Calculated properties

In2TeS [Pmn21], (100) surface, 8.4 Å film by DFT-PBEsol -> E_vac − E_VBM 5.35 eV
Ti3MoSi8 [Imm2], neutral Si vacancy (next to 2 Mo, 4 Si and 2 Ti), 36-atom cell, from the pure elements by DFT-r2SCAN (remark: doubtful: it includes the strain energy of another functional's geometry) -> energy of formation 0.19 eV
YSi₂TaO₈ [I4̄m2], neutral Si vacancy defect (Vac_Si) (site 1 of 2), 36-atom simulation cell by DFT-PBE -> average displacement of first-nearest-neighbor atoms away from the defect site -0.244 angstrom, largest atomic shift in the host crystal 0.518 angstrom
Zr₂AlC MAX phase [P6₃/mmc], S incorporated on the C sublattice (S_C), 1-in-8 replacement by TPSS (remark: doubtful: it includes the strain energy of another functional's geometry) -> substitution energy -0.59 eV
Cd2Zn3S3Te2 [R3m], (11-20) surface, 4.2 Å film by DFT-PBE -> calculated energy band gap 2.34 eV
SnZnSe2 [R3m], sheet, 2 layers by rev-vdW-DF2 -> reciprocal of the direction-averaged inverse hole effective mass 0.985 m0
ordered Al₀.₂₅Ga₀.₇₅N [Cm] by DFT-r2SCAN -> volumetric mass density 5.429 g/cm3, mean NN distance 1.924 angstrom, lattice constant a 11.66 angstrom, b-axis length 3.167 angstrom, c 10.97 angstrom, conventional unit-cell parameter β 118.0 degrees
rhombohedral BaTiO3 [R3m], V substituting for Ti, 1 in 7 by DFT-PBE (remark: doubtful) -> total spin magnetic moment of the cell 1 μ_B, maximum spin magnetic moment on a single atom 0.818 μ_B
TaNb₂C₃ [P2/m] by r2SCAN+SOC -> DOS near EF (about ±0.4 eV) 0.332 states/eV per atom
PbGe [F4̄3m], (110) face, film 9.1 angstroms in thickness by DFT-PBE -> E_vac − EF 4.30 eV
3R-NbS2 [R3m] by PBE+D3(BJ) -> DOS near EF (about ±0.2 eV) 0.860 states/eV per atom, average electron speed at the Fermi level 2.492 10⁵ m/s
InGa₂Al₃N₆ [P3m1], Si incorporated on the Ga sublattice (Si_Ga) (site 1 of 2), 16.7% Si substitution by DFT-PBEsol -> lattice constant a 3.182 angstrom, c 15.74 angstrom, mean dopant-site bond length (CN = 4) 1.785 angstrom, atomic volume change ΔΩ/Ω0 -0.412 %
orthorhombic ruthenium diboride, Fe incorporated on the Ru sublattice (Fe_Ru), 1-in-8 replacement by DFT-PBEsol -> substitution energy 0.14 eV
TiVSi2 [Immm], (100) surface, 3.4 Å film by RPBE (remark: doubtful: it includes the strain energy of another functional's geometry) -> surface formation energy 1.58 J m⁻²
Ga₅AlP₂As₄ [Pm], neutral antisite Al on the P sublattice (Al_P) (next to 1 Al and 3 Ga), pure-element reservoirs, 24-atom supercell by DFT (LDA) (remark: doubtful: it includes the strain energy of another functional's geometry) -> energy of formation 2.67 eV
wurtzite gallium arsenide [P6₃mc], (112̄0) face, film 8.0 angstroms in thickness by vdW-DF-C09 (remark: doubtful: it includes the strain energy of another functional's geometry) -> surface formation energy 0.71 J m⁻² [observed: GaAs (F-43m): surface energy = 0.76 J/m² (single crystal, (110) face, double cantilever beam)]